Simulation summary

La2Zn2Ge in C2/m | DFT (r2SCAN) | atomic volume: 24 Å3/atom
CoInTi in No. 63 | DFT (r2SCAN) | largest sphere-integrated spin magnetic moment: 0.88 μB